First-principles data

We ran r2SCAN meta-GGA on Ta alloyed with Se (T = 600 K) and found that its solute segregation energy at the strongest trapping site is -2.887 eV and its solute misfit volume is -1.562 Å3.